Calculated properties

With r²SCAN+rVV10//rev-vdW-DF2, we obtain for the reaction SiHF3* → SiHF2* + F* on Si-terminated tetragonal WSi2(112) (remark: the same calculation in rev-vdW-DF2 missed its lab check) a reaction barrier measured from the adsorbed reactant of 0.79 eV and a transition-state energy referenced to the vapour-phase reactant of 0.53 eV.